Calculated properties

## magnesium oxide, Li dopant on a Mg site neighboring a B dopant on a Mg site (Li$_{Mg}$–B$_{Mg}$), charge state -1, total spin 1/2, point group approx. Cs
r2SCAN on HSE06 geometries results
net spin on all the B atoms: 0.65 electrons
net spin on all the Li atoms: 0.00 electrons
net spin on all the Mg atoms: 0.06 electrons
net spin on all the O atoms: 0.29 electrons

## added boron atom in amorphous WN, averaged over supercells, no ZPE correction
PBEsol on rescaled r2SCAN geometries results
remark: not checked against measurements; a most stable site has a host atom moved to another place, and a lower one may have been missed; one hop may have a higher saddle; an unconverged hop may be higher; for H in metallic glasses such barriers are mostly above the measured ones; a learned potential made the glass
activation energy of diffusion: 3.07 eV

## gallium nitride, H interstitial neighboring a Mn dopant on a Ga site (H$_{i}$–Mn$_{Ga}$), overall spin moment 4 μB when the defect charge is +1, 5 μB when it is 0
HISS results
remark: such values missed their lab check
vertical emission energy if radiative (electron capture at charge +1): 2.05 eV
vertical photoionization energy (electron release from charge 0): 3.65 eV
vertical emission energy if radiative (hole capture at charge 0): 0.41 eV
vertical photoionization energy (hole release from charge +1): 2.01 eV

## Be-substituted wurtzite CaO (4 Be replacing Ca, 16 formula units), single quasirandom atomic arrangement, relaxed to σ$_{ij}$ = 0
DFT-PBEsol results
remark: not checked against measurements; the wurtzite cell is probably only metastable; the wurtzite cell's phonons weren't tested
energy relative to the rock-salt phase: 86.6 meV per formula unit

## NH$_{2}$/H-terminated AlN(10$\bar{1}$0) (one NH$_{2}$ on each top-layer Al, one H on each top-layer N), surface N atom (bonded to 2 H and Al, and to Zr of the adsorbate; donating an H bond to N; 0.1 Å above the adsorbate-free surface's top heavy atom) beside the adsorbed product of the step N-H* + ZrCp(NMe2)3 → N-Zr(C5H5)(NMe2)2* + HNMe2, adsorbate coverage of 1.08 per nm²
HSE06 ΔSCF on r2SCAN+rVV10 geometries results
remark: its lab check passed, but had no case like this; the product may have lower forms
core-level N 1s binding energy (from the vacuum level of the adsorbate-free surface, calibrated to one measured line): 402.13 eV
core-level N 1s binding-energy shift (relative to the substrate's own line): 1.19 eV

## [Fe(C$_{2}$H$_{4}$NO$_{2}$)(OH)(H$_{2}$O)$_{3}$] dissolved in water, octahedral, quintet, ligand bound by 1 amine N and 1 carboxyl O; ligand, in any protonation state: glycinate
ωB97M-V/SMD//B3LYP-D4 with no outer waters results
Wiberg bond order from Fe to the ligand's carboxyl O: 0.18
Wiberg bond order from Fe to the ligand's amine N: 0.18
Wiberg bond order from Fe to hydroxide: 0.35
lowest Wiberg bond order from Fe to water: 0.11
highest Wiberg bond order from Fe to water: 0.12

## the reaction HCOOH* → HCOO* + H* on Ru(10-15) precovered with 1.8 PhEt per nm², 1.69 nm² cell, PhEt: ethylbenzene
optB88-vdW//rev-vdW-DF2 results
remark: not checked against measurements; an adsorbed state may be short-lived
reaction energy (each species adsorbed separately): -1.57 eV

## aqueous cleavage of the Ti-N bond of Ti(NH2)3-NHTi(NH2)3 (a cluster model of a nitrogen-rich nitride of Ti) by acid hydrolysis with H3O⁺, 3 extra explicit H2O, [etchant] = 1 M, hydrolysis pathway
ωB97M-V/C-PCM//B3LYP-D4 results
remark: this method missed its lab check; the metal has fewer neighbors than in many solids, so may react far more easily than its film; the metal may hold too few waters; ωB97M-V's barriers on metals are below measured ones; forms with a further bridge, which can be much lower, were left out
log10 of the Eyring rate per bond in s⁻¹ (25 °C, 1 mol/L of etchant): 4.2

## gas-phase dissociation As(SMe)3 → As(SMe)2 + SMe
ωB97M-V//ωB97X-D3(BJ) results
remark: not checked against measurements
bond dissociation energy at 0 K: 2.43 eV

## F-43m AlSb containing 2.7×10²⁰ cm⁻³ of Zn_Al defects (1.56% of Al sites), ordered doping with neutral centers, lattice parameters constrained to undoped r2SCAN+rVV10 values, excluding spin-orbit coupling
LAK on r2SCAN geometries results
remark: not checked against measurements
Fermi level below the valence band edge (undoped host with as many holes in rigid bands): 0.115 eV
density of states at the Fermi level (undoped host with as many holes in rigid bands): 3.6e+21 per eV per cm³

## CH$_{3}$CH$_{2}$CH$_{2}$CH* → CH$_{3}$CH$_{2}$CH$_{2}$C* + H* on θ-CuAl$_{2}$(101) (Al/Cu-terminated)
harmonic transition-state theory on RPBE//rev-vdW-DF2 results
log10 of the forward rate constant in s⁻¹ (200 °C): 1.1
log10 of the forward rate constant in s⁻¹ (300 °C): 3.1
log10 of the forward rate constant in s⁻¹ (400 °C): 4.6
log10 of the backward rate constant in s⁻¹ (300 °C, per site at unit coverages): 6.4

## FeNi [P4/mmm], (001) slab, L1_0 structure, asymmetric Ni/Fe-terminated slab 17.7 Å thick, 1×1 cell, relaxed, cut at a 1.77 Å interplanar spacing, surface Ni atom on the Ni side
DFT-PBEsol results
outward displacement from the bulk site: -0.08 Å
lateral displacement from the bulk site: 0.00 Å
Bader charge: -0.15 e
shortest Ni-Fe distance: 2.426 Å
atomic magnetic moment: 0.72 μB

## dissociation of adsorbed Al(N(CH₃)₂)Cl₂ into adsorbed AlCl₂ and adsorbed N(CH₃)₂ on Al/Ru-terminated RuAl(110)
RPBE//rev-vdW-DF2 results
activation barrier from the adsorbed reactant: 0.62 eV
energy of the transition state relative to the gas-phase reactant: -0.47 eV

## gas-phase dissociative ionization e⁻ + La(iPr-fmd)3 → La(iPr-fmd)2⁺ + iPr-fmd + 2 e⁻, iPr-fmd: N,N'-diisopropylformamidinato
B2GP-PLYP-D3(BJ)//ωB97X-D3(BJ) results
remark: not checked against measurements
thermochemical threshold energy at 0 K: 9.21 eV

## palladium [Fm$\bar{3}$m], under uniaxial tension along [100], all other stress components relaxed
DFT-r2SCAN results
remark: a lower, probably false magnetic state was set aside
true tensile stress (at 1% tensile strain): 0.68 GPa
true tensile stress (at 2.5% tensile strain): 1.77 GPa
true tensile stress (at 5% tensile strain): 3.55 GPa

## W substituting for Al at the coincidence interface of Al3Sc(111) with O-terminated α-quartz SiO2(0001), one solute atom per 0.87 nm², matched at 3:4 surface cells, rotated by 30°, SiO2 strained by 1.7% and 1.7%
DFT-r2SCAN results
remark: this method missed its lab check; an idealized interface, with no sites tried inside the SiO2; the partner has distorted; a lower structure may exist; the conductor would break within itself first; the fracture surfaces are metastable; the bare oxygen-rich face may have a lower form
Rice-Wang change in the work of separation per solute atom (negative if embrittling) (solute on the Al3Sc fracture surface): 0.24 eV
change in the work of separation per area (solute on the Al3Sc fracture surface): 0.04 J/m²

## the aqueous cleavage of the Si-O bond of SiF3-OSi(OH)3 (a cluster model of SiO2) by water, 2 further explicit waters, in pure water, associative path
LC-ωPBE-D3(BJ)/SMD//B3LYP-D4 results
remark: this method missed its lab check
Gibbs energy barrier at 25 °C (largest rise from the reactants or any minimum reached first): 38.3 kJ/mol
log10 of the Eyring rate per bond in s⁻¹ (25 °C, in pure water): 6.1

## 1L-MoS$_{2}$, one impact of a neutral 25 eV F atom, normal incidence (polar angle 0°), impact parameter 0.1 Å to the highest Mo atom and 1.77 Å and 1.80 Å to two top-layer S atoms, slab temperature 0 K, depths below the host's topmost atom, negative above
r2SCAN molecular dynamics results
remark: one trajectory, not a mean
distance from the projectile to its nearest atom (at 25.1 fs): 1.42 Å
distance from the projectile to its nearest atom (at 32.8 fs): 2.08 Å
distance from the projectile to its nearest atom (at 39.5 fs): 2.35 Å
distance from the projectile to its nearest atom (at 46.4 fs): 2.65 Å
distance from the projectile to its nearest atom (at 60.6 fs): 3.22 Å
distance from the projectile to its nearest atom (at 68 fs): 3.53 Å

## pyridine adsorbed on Si(111), with one OH on each top Si atom, non-dissociative adsorption, θ = 0.87 nm⁻²
RPBE-D3//r2SCAN+rVV10 results
remark: not checked against measurements; an idealized termination
adsorption energy (negative if bound): -0.66 eV

## a-InGaZnO (In:Ga:Zn = 1:4:1), In atom (bonded to 6 O at 2.05 to 2.40 Å), melt-quench model no. 5, without defects
LAK on r2SCAN geometries results
remark: such values missed their lab check, which had only other elements; a learned potential made the glass
quadrupole coupling C_Q of ¹¹⁵In: -284 MHz

## antipolar orthorhombic (Pbca) HfO$_{2}$ doped with 6.25 cat.% Y, charge-compensated by oxygen vacancies on 1.56% of the O sites, coherent with the (111) plane of the polar phase at -2% biaxial strain, in its own most stable orientation, one SQS supercell (Hf$_{30}$Y$_{2}$O$_{63}$)
DFT-PBEsol results
remark: not checked against measurements
shortest edge of the pseudocubic cell: 4.994 Å
middle edge of the pseudocubic cell: 5.035 Å
longest edge of the pseudocubic cell: 5.183 Å

## adsorbate-free amorphous Al$_{2}$O$_{3}$, one impact of a neutral 35 eV Ar atom, at normal incidence, aim 0.1 Å from the highest Al, passing 0.10 Å from Al 0.5 Å beneath the top and 1.69 Å from O at the top, slab at T = 0 K, depths relative to the highest host atom (positive below, negative above)
r2SCAN molecular dynamics results
remark: one trajectory, not a mean; a learned potential made the glass
kinetic energy of the slab (at 71.3 fs): 13.62 eV
kinetic energy of the slab (at 95.1 fs): 14.85 eV
kinetic energy of the slab (at 120.7 fs): 11.68 eV
kinetic energy of the slab (at 162 fs): 13.85 eV
kinetic energy of the slab (at 203.5 fs): 13.17 eV

## Sb2Te3, recoiling Te atom, tetradymite structure, bonded to 3 Sb, 140-atom cell at 0 K, at r2SCAN+rVV10's lattice, kicked about 3° off the line of one of its bonds, away from that neighbour, 86° from pointing at a bonded neighbour, 122° from the c axis, on a line that passes 1.2 Å from the Te atom 3.7 Å ahead
r2SCAN molecular dynamics results
greatest kinetic energy of any other atom (after a recoil of 6.91 eV): 1.8 eV
greatest kinetic energy of any other atom (after a recoil of 8.29 eV): 2.4 eV
greatest kinetic energy of any other atom (after a recoil of 9.95 eV): 3.2 eV
greatest kinetic energy of any other atom (after a recoil of 10.9 eV): 3.6 eV
greatest kinetic energy of any other atom (after a recoil of 11.9 eV): 4.1 eV

## β-Si3N4(0001) with 6.0 NH2 and 6.0 NH per nm², Zr atom (in C6H18N3Zr; bonded to 3 N, and to 2 N of the surface) of the adsorbed product of the step N-Zr(NEtMe)3* + NH3 → N-Zr(NH2)(NEtMe)2* + HNEtMe (earlier: Zr(NEtMe)4 binds at N-H and loses NEtMe as HNEtMe), coverage 0.67 per nm²
PBEsol ΔSCF on r2SCAN+rVV10 geometries results
remark: its lab check passed, but had no case like this; its calibration, in a metal, may not carry over; the product may have lower forms; less sure for a transition metal in a compound
core-level Zr 3d5/2 binding energy (from the vacuum level of the adsorbate-free surface, calibrated to one measured line): 183.87 eV

## nitrided SiO$_{2}$/4H-SiC(11$\bar{2}$0), interstitial H (charge +1; 3.3 Å into the 4H-SiC from the interface; nearest its centre are H at 0.0 Å, C at 1.1 Å and Si at 1.8 Å) in a stack
PBEsol on HSE06 geometries results
remark: atoms' shifts narrowly missed their lab check; one small model of the interface
initial-state Si 2p binding-energy shift caused by the defect (mean over 2 atoms 2.6 Å from the defect's centre): 0.48 eV
initial-state C 1s binding-energy shift caused by the defect (one atom 2.7 Å from the defect's centre): 0.52 eV
initial-state Si 2p binding-energy shift caused by the defect (one atom 2.8 Å from the defect's centre): 0.44 eV
initial-state C 1s binding-energy shift caused by the defect (one atom 2.9 Å from the defect's centre): 0.49 eV
initial-state Si 2p binding-energy shift caused by the defect (one atom 3.0 Å from the defect's centre): 1.01 eV
initial-state C 1s binding-energy shift caused by the defect (one atom 3.1 Å from the defect's centre): 0.61 eV

## pristine p(2×2)-reconstructed Ge(100) with buckled dimers, O atom (bonded to 2 O) of intact adsorbed O3, adsorbate coverage of 0.78 per nm²
PBEsol ΔSCF on r2SCAN+rVV10 geometries results
remark: at best metastable, as a reacted form is lower; less sure, as electrons probably drifted into a level that the hole pulls down
core-level O 1s binding energy (from the vacuum level of the adsorbate-free surface, calibrated to one measured line): 537.96 eV

## adsorbed SiH$_{2}$ on Ir(100)
r2SCAN+rVV10//rev-vdW-DF2 results
remark: the same calculation in rev-vdW-DF2 missed its lab check
formation energy (against SiH4(g) and H2(g)): -2.13 eV

## zinc selenide, Li dopant on a Zn site neighboring an In dopant on a Zn site (Li$_{Zn}$–In$_{Zn}$), charge state 0, Cs symmetry
DFT-r2SCAN results
mean distance from Li to 4 Se neighbours (for the defect's Li, 64-site cell, one k-point): 2.465 Å
net spin moment: 0 μB

## wurtzite ZnO(10$\bar{1}$0) face after fluorination to 11.9 F atoms per nm², surface Zn atom (bonded to 2 F and 2 O, and to Cl of the adsorbate; 1.2 Å below the adsorbate-free surface's top heavy atom) beside reacted AlCl3 (split into AlCl2 (on F and O) and Cl (on Zn)), adsorbate coverage of 0.75 per nm²
r2SCAN ΔSCF on r2SCAN+rVV10 geometries results
remark: its lab check passed, but had no case like this; the surface is metastable, as it has a lower form; other products may be lower
core-level Zn 2p3/2 binding-energy shift (relative to the substrate's own line): 0.47 eV
initial-state part of the Zn 2p3/2 shift (relative to the substrate's own line): -0.07 eV
final-state (screening) part of the Zn 2p3/2 shift (relative to the substrate's own line): 0.54 eV

## diamond (Fd-3m) with As on 3.12% of the C sites (5.5×10²¹ cm⁻³), periodic array of neutral dopants, at the undoped r2SCAN lattice, no spin-orbit coupling
DFT-r2SCAN results
remark: not checked against measurements
Fermi level above the conduction band edge (undoped host with as many electrons in rigid bands): 0.642 eV
density of states at the Fermi level (undoped host with as many electrons in rigid bands): 1.5e+22 per eV per cm³

## reaction Rh(acac)(cod)* → Rh(cod)* + acac* on Rh(211) precovered with 7.9 NH per nm², 1.78 nm² cell, acac: acetylacetonate, cod: 1,5-cyclooctadiene
RPBE//rev-vdW-DF2 results
remark: the clean surface was searched harder than the layer; it binds differently on the clean surface
energy of the transition state less that on the clean surface, both relative to the gas: 1.72 eV

## HF/H$_{3}$O⁺ cleavage of the Si-O bond in Si(CH$_{2}$CH$_{2}$CF$_{3}$)(OH)$_{2}$-OSiH$_{3}$, a cluster model of a low-k film or silane monolayer, in aqueous solution, explicit solvation by 3 extra waters, 1 molar etchant in preassociated form, associative channel
r2SCAN-D4/SMD//B3LYP-D4 results
remark: this method missed its lab check
Gibbs energy of the reactant complex relative to the separated reactants (25 °C): 21.8 kJ/mol
Gibbs energy of the first transition state relative to the separated reactants (Si-F forms and 3 H transfers, 25 °C): 67.7 kJ/mol
Gibbs energy of the first intermediate relative to the separated reactants (adduct, 25 °C): 34.4 kJ/mol
Gibbs energy of the second transition state relative to the separated reactants (H transfer, 25 °C): 53.5 kJ/mol
Gibbs energy of the second intermediate relative to the separated reactants (adduct, 25 °C): 49.3 kJ/mol
Gibbs energy of the third intermediate relative to the separated reactants (adduct, 25 °C): 46.3 kJ/mol